According to GGA-PBEsol, O diffusion along the fcc-Ir (001) Σ5 twist grain boundary (remark: the same calculation in r2SCAN missed its lab check) has a barrier to interstitial diffusion of O along [310] of 1.63 eV and a barrier to interstitial diffusion of O along [-130] of 1.63 eV.